DFT results

Task: estimate the PBEsol+U result for O8V2W (P1) (ordering with Cm symmetry, 50% of pairs unlike) (remark: doubtful: it includes the strain energy of another functional's geometry).
Answer: total energy with respect to the Cm configuration with 20% unlike-atom pairs 38.06 meV/atom